DFT results

Formula; System; Functional; Remark; Result
Si substituting for Al at the coincidence interface of NiAl(110) with bcc Ta(110); one solute atom per 0.70 nm², matched at 2:3 surface cells, rotated by 0°, Ta strained by 0.1% and 0.1%; RPBE; "the same calculation in r2SCAN missed its lab check; an idealized interface, with no sites tried inside the Ta; the conductor would break within itself first"; Rice-Wang change in the work of separation per solute atom (negative if embrittling) (solute on the Ta fracture surface) 1.34 eV
Ti-doped Σ3 (111)[1-10] symmetric tilt grain boundary of fcc Ir; solute coverage of one atom per 0.77 nm²; DFT (PBEsol); only its sign in r2SCAN was checked against measurements; Rice-Wang change in the work of separation per solute atom (negative if embrittling) (solute at its most stable site on either fracture surface) -0.29 eV
Mn at the coincidence interface of Cu(111) with Si-terminated 3C-SiC(111); one solute atom per 0.72 nm², matched at 13:9 surface cells, rotated by 13.9°, SiC strained by -1.4% and -1.4%; DFT (PBEsol); "the same calculation in r2SCAN missed its lab check; an idealized interface, with no sites tried inside the SiC; the conductor would break within itself first; includes a transfer of charge that parted faces wouldn't have"; Rice-Wang change in the work of separation per solute atom (negative if embrittling) (solute on the SiC fracture surface) 0.04 eV
Th at the coincidence interface of Ir(111) with N-terminated WC-type TaN(0001); one solute atom per 1.02 nm², matched at 16:13 surface cells, rotated by 13.9°, TaN strained by 2.7% and 2.7%; DFT (PBEsol); "the same calculation in r2SCAN missed its lab check; an idealized interface, with no sites tried inside the TaN; the fracture surfaces are metastable"; Rice-Wang change in the work of separation per solute atom (negative if embrittling) (solute on the Ir fracture surface) -0.38 eV
B substituting for Si at the coincidence interface of tetragonal MoSi2(110) with β-Si3N4(0001); one solute atom per 0.53 nm², matched at 3:1 surface cells, rotated by 29.9°, Si3N4 strained by 3.1% and 2.8%; r2SCAN meta-GGA; "this method missed its lab check; an idealized interface, with no sites tried inside the Si3N4; may not be fully relaxed; the fracture surfaces are metastable"; "Rice-Wang change in the work of separation per solute atom (negative if embrittling) (solute on the MoSi2 fracture surface) 0.35 eV; change in the work of separation per area (solute on the MoSi2 fracture surface) 0.11 J/m²"
Ga segregated to the coincidence interface between Cu(111) and Ru(0001); Γ = 1/0.72 atoms/nm², 13:12 interface supercell, twisted by 16.1°, Ru lattice strained -2.7% and -2.7%; DFT (PBEsol); "the same calculation in r2SCAN missed its lab check; an idealized interface, with no sites tried inside the Ru; the conductor would break within itself first"; Rice-Wang change in the work of separation per solute atom (negative if embrittling) (solute on the Cu fracture surface) -0.17 eV
C at the Σ13 (510)[001] symmetric tilt grain boundary in bcc Mo; one solute atom per 0.76 nm²; DFT (PBEsol); only its sign in r2SCAN was checked against measurements; Rice-Wang change in the work of separation per solute atom (negative if embrittling) (solute left where the cleavage finds it) 0.04 eV
Sb substituting for Si at the (211) twin boundary in C11b MoSi2; one solute atom per 0.85 nm²; DFT (PBEsol); not checked against measurements; Rice-Wang change in the work of separation per solute atom (negative if embrittling) (solute left where the cleavage finds it) -0.94 eV
Cu_Si substitution at the CSL Σ5 (310)[001] symmetric tilt boundary in CaF2-structured NiSi2; solute coverage of one atom per 0.92 nm²; DFT (PBEsol); "not checked against measurements; the fracture surfaces are metastable; the cut leaves faces that lie above the crystal's plain ones"; Rice-Wang change in the work of separation per solute atom (negative if embrittling) (solute at its most stable site on either fracture surface) -0.41 eV
interstitial O at the Σ5 (310)[001] symmetric tilt grain boundary in θ-CuAl2; one solute atom per 0.91 nm²; r2SCAN meta-GGA; not checked against measurements; "Rice-Wang change in the work of separation per solute atom (negative if embrittling) (solute at its most stable site on either fracture surface) -0.06 eV; change in the work of separation per area (solute at its most stable site on either fracture surface) -0.01 J/m²; free-surface segregation energy from an interstitial site in bulk CuAl2 (negative if bound) (solute at its most stable site on either fracture surface) -0.24 eV"
copper at the Σ5 (210)[001] symmetric tilt grain boundary in fcc rhodium; solute coverage of one atom per 0.81 nm²; RPBE; only its sign in r2SCAN was checked against measurements; Rice-Wang change in the work of separation per solute atom (negative if embrittling) (solute at its most stable site on either fracture surface) -0.55 eV
interstitial B at the Σ11 (113)[1-10] symmetric tilt grain boundary in L12 Al3Sc; solute coverage of one atom per 1.11 nm²; r2SCAN meta-GGA; not checked against measurements; "Rice-Wang change in the work of separation per solute atom (negative if embrittling) (solute at its most stable site on either fracture surface) 0.09 eV; change in the work of separation per area (solute at its most stable site on either fracture surface) 0.01 J/m²; free-surface segregation energy from an interstitial site in bulk Al3Sc (negative if bound) (solute at its most stable site on either fracture surface) -1.43 eV"
O segregant at the N-terminated Ru(0001)/TiN(111) coincidence interface; interfacial solute density of one atom per 1.01 nm², 16:13 surface cells in coincidence at 13.9°, TiN side strained by 0.3% and 0.3%; RPBE; "the same calculation in r2SCAN missed its lab check; an idealized interface, with no sites tried inside the TiN"; Rice-Wang change in the work of separation per solute atom (negative if embrittling) (solute on the Ru fracture surface) -2.19 eV
F segregated to the coincidence interface between Ir(111) and Ti(0001); Γ = 1/1.02 atoms/nm², 16:13 interface supercell, twisted by 13.9°, Ti lattice strained 2.7% and 2.7%; RPBE; "the same calculation in r2SCAN missed its lab check; an idealized interface, with no sites tried inside the Ti; the interface's composition is only metastable; a lower structure may exist; a lower, rearranged form isn't counted; the conductor would break within itself first"; Rice-Wang change in the work of separation per solute atom (negative if embrittling) (solute on the Ir fracture surface) 0.82 eV
S replacing W at the coincidence heterointerface of the tetragonal polymorph of WSi2, (110) face, and the Ti-terminated (111) face of TiN; interfacial solute density of one atom per 0.71 nm², 4:9 surface cells in coincidence at 0.2°, TiN side strained by 1.2% and 0.4%; DFT (PBEsol); "the same calculation in r2SCAN missed its lab check; an idealized interface, with no sites tried inside the TiN; the conductor would break within itself first"; Rice-Wang change in the work of separation per solute atom (negative if embrittling) (solute on the TiN fracture surface) -3.97 eV
Cu solute at the (11-24)[1-100] symmetrical tilt grain boundary in hcp Ru; solute coverage of one atom per 0.65 nm²; r2SCAN meta-GGA; "only its sign was checked against measurements; the host has moments that may be an artifact"; "Rice-Wang change in the work of separation per solute atom (negative if embrittling) (solute at its most stable site on either fracture surface) -0.91 eV; change in the work of separation per area (solute at its most stable site on either fracture surface) -0.23 J/m²"
H interstitial at the coincidence interface between tetragonal MoSi2(110) and N-terminated TaN(0001) (WC structure); interfacial solute density of one atom per 0.71 nm², 4:9 surface cells in coincidence at 0.1°, TaN side strained by 2.8% and 2.5%; DFT (PBEsol); "the same calculation in r2SCAN missed its lab check; an idealized interface, with no sites tried inside the TaN; the fracture surfaces are metastable"; Rice-Wang change in the work of separation per solute atom (negative if embrittling) (solute on the TaN fracture surface) -0.56 eV
Ag at the coincidence-type interphase boundary between (111)-oriented Cu and (0001)-oriented, Ta-terminated trigonal Ta2N; interfacial solute density of one atom per 0.72 nm², 13:9 surface cells in coincidence at 13.9°, Ta2N side strained by -1.2% and -1.2%; DFT (PBEsol); "the same calculation in r2SCAN missed its lab check; an idealized interface, with no sites tried inside the Ta2N; the conductor would break within itself first"; Rice-Wang change in the work of separation per solute atom (negative if embrittling) (solute on the Cu fracture surface) -0.39 eV
N at the coincidence-lattice interface of Ru(0001) on Ti(0001); Γ = 1/1.01 atoms/nm², 16:13 interface supercell, twisted by 13.9°, Ti lattice strained 2.2% and 2.2%; DFT (PBEsol); "the same calculation in r2SCAN missed its lab check; an idealized interface, with no sites tried inside the Ti; the conductor would break within itself first"; Rice-Wang change in the work of separation per solute atom (negative if embrittling) (solute on the Ti fracture surface) -1.22 eV
interstitial N at the coincidence interface of RuAl(110) with Si-terminated 3C-SiC(111); one solute atom per 1.64 nm², matched at 13:20 surface cells, rotated by 16.1°, SiC strained by 0.8% and -1.3%; DFT (PBEsol); "the same calculation in r2SCAN missed its lab check; an idealized interface, with no sites tried inside the SiC; includes a transfer of charge that parted faces wouldn't have"; Rice-Wang change in the work of separation per solute atom (negative if embrittling) (solute on the SiC fracture surface) -0.84 eV
aluminum at the [1-10] tilt Σ11 (113) symmetric coincidence-site-lattice grain boundary in FCC Cu; solute coverage of one atom per 0.85 nm²; r2SCAN meta-GGA; only its sign was checked against measurements; "Rice-Wang change in the work of separation per solute atom (negative if embrittling) (solute at its most stable site on either fracture surface) 0.02 eV; change in the work of separation per area (solute at its most stable site on either fracture surface) 0.00 J/m²"
interstitial H at the metastable form of the coincidence interface of Al-terminated θ-CuAl2(001) with N-terminated WC-type TaN(0001); interfacial solute density of one atom per 1.08 nm², 3:15 surface cells in coincidence at 15°, TaN side strained by 0.1% and -3.7%; RPBE; "the same calculation in r2SCAN missed its lab check; an idealized interface, with no sites tried inside the TaN; the clean interface may be only metastable; a lower structure may exist; the fracture surfaces are metastable; the conductor would break within itself first"; Rice-Wang change in the work of separation per solute atom (negative if embrittling) (solute on the CuAl2 fracture surface) -0.17 eV
C at the Ir/TiN coincidence phase boundary with (111) planes facing each other and Ti-terminated TiN; interfacial solute density of one atom per 1.02 nm², 16:13 surface cells in coincidence at 13.9°, TiN side strained by 0.8% and 0.8%; r2SCAN meta-GGA; "this method missed its lab check; an idealized interface, with no sites tried inside the TiN; the conductor would break within itself first"; "Rice-Wang change in the work of separation per solute atom (negative if embrittling) (solute on the TiN fracture surface) -0.43 eV; change in the work of separation per area (solute on the TiN fracture surface) -0.07 J/m²"
As on the Si site at the (114)[1-10] symmetric tilt grain boundary in C11b WSi2; solute coverage of one atom per 0.82 nm²; DFT (PBEsol); not checked against measurements; Rice-Wang change in the work of separation per solute atom (negative if embrittling) (solute left where the cleavage finds it) -0.28 eV